Task: estimate the r2SCAN+rVV10 result for a P_{O} center (next to 2 Ca and 4 Sr) in ordered Sr0.75Ca0.25O [Cmmm] (1/16 substitution).
Answer: energy of substitution 6.52 eV

Q: What does DFT-r2SCAN give for Hg substituting for Al in AgCd2AlS4 [I-42m] (1 in 4)?
A: The energy of substitution is 4.02 eV.

Q: What does DFT-r2SCAN give for a Sb_{Si} center in CsCl-type ruthenium monosilicide [Pm-3m] (1/16 substitution) (remark: doubtful)?
A: The energy of substitution is 2.91 eV.

Task: estimate the r2SCAN+SOC result for a Bi_{Sn} center in Ti3Sn [Pm-3m] (1/8 substitution) (remark: doubtful: it includes the strain energy of another functional's geometry).
Answer: energy of substitution 0.84 eV

Q: What does DFT-HSE06 give for an Ir_{Sb} center (next to 6 Se) in Sb2Se2Te [R3m] (1/14 substitution) (remark: doubtful: it includes the strain energy of another functional's geometry)?
A: The energy of substitution is 0.07 eV.

Q: What does DFT-HSE06 give for a Se_{Te} center in ScSbTe [I4/mmm] (1/10 substitution)?
A: The energy of substitution is -0.43 eV.

Q: What does rVV10 give for Si substituting for In in Ge2BiInTe5 [P3m1] (1 in 4)?
A: The energy of substitution is 0.80 eV.

Q: What does PET-OMat-S+D3(BJ) (machine-learned potential) give for a Zn_{In} center (site 5 of 5) in ordered In0.625Ga0.375Se [P3m1] (1/15 substitution)?
A: The energy of substitution is 0.43 eV.

Q: What does DFT-r2SCAN give for a Fe_{Mo} center in MoNi2Si3 [Pmc2_1] (1/4 substitution)?
A: The energy of substitution is 1.05 eV.

Task: estimate the r2SCAN+SOC result for a W_{Nb} center (site 2 of 2) in Ta2Nb3VN6 [P-6m2] (1/12 substitution).
Answer: energy of substitution 2.18 eV

Task: estimate the DFT-PBEsol result for a Li_{Mg} center in MgCdZn4O6 [Pm] (1/4 substitution).
Answer: energy of substitution 2.88 eV

Task: estimate the DFT-PBEsol result for a P_{O} center (site 1 of 6) in CoI2O6 [P2_1] (1/24 substitution).
Answer: energy of substitution 3.28 eV

Q: What does DFT (LDA) give for an In_{Tl} center in CaTl2O4 [Cmcm] (1/12 substitution) (remark: doubtful: it includes the strain energy of another functional's geometry)?
A: The energy of substitution is -2.38 eV.

Task: estimate the DFT-r2SCAN result for Ra substituting for Rb (8-fold site) in Rb2HgGeSe4 [I-4] (1 in 8).
Answer: energy of substitution -1.00 eV

Q: What does DFT-PBEsol give for a Hg_{In} center (next to 11 Ag and 1 In) in Ag13In3 [Amm2] (1/6 substitution)?
A: The energy of substitution is 0.22 eV.

Q: What does HSE06+D3(BJ) give for a Cl_{S} center (site 3 of 3) in Hg6S5Te [C2] (1/15 substitution) (remark: doubtful: it includes the strain energy of another functional's geometry)?
A: The energy of substitution is 0.64 eV.

Task: estimate the DFT-HSE06 result for a Lu_{Ba} center in cubic barium fluoride (1/8 substitution) (remark: doubtful: it includes the strain energy of another functional's geometry).
Answer: energy of substitution 1.83 eV

Task: estimate the MACE-MPA-0 (machine-learned potential) result for a Ni_{Co} center in Ti2CoGa [P4/mmm] (1/8 substitution).
Answer: energy of substitution 0.01 eV

Task: estimate the r2SCAN+D3(BJ)-ATM result for a Na_{Si} center in zircon-type ZrSiO4 (1/6 substitution).
Answer: energy of substitution 12.16 eV

Task: estimate the r2SCAN+SOC result for Cd substituting for Mo (10-fold site) in MoAl4 [Cm] (1 in 6) (remark: doubtful: it includes the strain energy of another functional's geometry).
Answer: energy of substitution 2.70 eV

Task: estimate the DFT-r2SCAN result for a Si_{Ga} center in Y3GaN [R-3m] (1/7 substitution).
Answer: energy of substitution 0.32 eV

Q: What does DFT-PBEsol give for a La_{Ba} center in BaPt3 [R-3m] (1/8 substitution)?
A: The energy of substitution is -0.41 eV.

Q: What does DFT (LDA) give for a Pt_{Pd} center in palladium diselenide [P2_1/c] (1/12 substitution) (remark: doubtful: it includes the strain energy of another functional's geometry)?
A: The energy of substitution is 0.26 eV.

Q: What does DFT-r2SCAN give for a Nb_{Ta} center in TaMnIr2 [P4/mmm] (1/8 substitution) (remark: doubtful: it includes the strain energy of another functional's geometry)?
A: The energy of substitution is 0.20 eV.